Calculated properties

FeRu₂(CO)₁₂ in the solid state, molecular crystal, space group Aea2, 4 formula units per primitive cell by rev-vdW-DF2 (remark: this method missed its lab check on differences between like compounds) => zero-point energy difference (gas − solid) -4.1 kJ/mol
BaZrO₃ perovskite with 2 Er on Zr sites and 1 oxygen vacancy per 8 f.u., lowest-energy configuration found, zero stress, Pmm2, pseudocubic axes a ≤ b ≤ c by PBEsol (remark: not checked against measurements; includes local shifts around the defects) => average polar displacement of Zr along a 0.000 Å, avg. Zr polar shift ∥ b 0.025 Å, avg. Zr polar shift ∥ c 0.000 Å
a-GaZnO (Ga:Zn = 1:5), O atom (neighbours Ga at 1.80 Å (which has 4 O), Ga at 1.83 Å (4 O), Zn at 2.14 Å (3 O); 3.13 Å from the defect) at interstitial H (charge -1; as H on metal; nearest metals Zn at 1.6 Å, Zn at 1.8 Å, Zn at 3.1 Å, Zn at 3.2 Å and Ga at 3.3 Å) by HSE06 ΔSCF on r2SCAN geometries (remark: not checked against measurements; a learned potential made the glass; usually not the lowest form at this charge; without the cell's charged background, about 0.2 eV higher per unit of positive charge) => core-electron binding energy shift ΔCEBE of O 1s from the O mean in the defect-free film 0.11 eV
aluminium nitride, arsenic atom occupying an aluminum lattice site, charge +1, spin 1/2, about Cs symmetry, nucleus: Al with 4 N at 1.88 to 1.90 Å, 8.01 Å from the atom with the most spin, mean of 2 alike by DD-PBE0 on HSE06 geometries (remark: this charge is never the stable one) => ²⁷Al nuclear quadrupole coupling constant (NQCC) 1.76 MHz, net unpaired spin inside the atomic Voronoi polyhedron 0.002 electrons
vacant O site in amorphous In–Ga–Zn oxide (In:Ga:Zn = 4:1:1), sample size 23 (sites that can act as electron traps), Fermi level at EC by HISS (remark: a learned potential made the glass; not checked against measurements) => sites stable in the +2 charge state, as a share of all sites 61 %, sites stable in the 0 charge state, as a share of all sites 39 %
glassy GeO₂, reaction Ge-O + CH3OH → Ge-OCH3 + H-O of one molecule with one Ge-O bond, one scissile bond of 1.77 Å selected for a low-lying transition state, with 4 O around the target Ge and 2 Ge around the leaving O, whose other bond is at 124° to it by transition-state theory on r2SCAN+rVV10 (remark: not checked against measurements; a learned potential made the glass; other bonds change too; may be several orders of magnitude too high; no tunnelling or back reaction) => common logarithm of the rate per bond in s⁻¹ at sorption equilibrium with 1 bar of gas at 25 °C 1.2
amorphous HfO2 on amorphous In3GaZn2O8, O atom (bonded to 1 In at 2.02 Å and 2 Hf at 2.05 to 2.17 Å; 2.3 Å from the defect's centre; 0.3 Å into the amorphous In3GaZn2O8 from the interface) at an O vacancy (charge +2; 0.7 Å into the amorphous In3GaZn2O8 from the interface) in a stack by HSE06 (remark: one small model of the interface) => ground-state O partial charge from intrinsic atomic orbitals -0.80 e
amorphous oxide with a metal composition of In:Ga:Zn = 1:3:6, O atom (bonded to 1 In, 2 Ga and 1 Zn; to 1 In, 1 Ga and 2 Zn without the defect; 3.72 Å from the defect) at an O vacancy (charge +2; the missing O was bonded to 2 Ga and 1 Zn; nearest metals Ga at 2.0 Å, Zn at 2.5 Å, Zn at 3.1 Å, Ga at 3.2 Å and Zn at 3.4 Å) by r²SCAN (remark: such values missed their lab check; a learned potential made the glass; includes a lasting rearrangement of the glass) => ¹⁷O C_Q 2.51 MHz, η (EFG) 0.49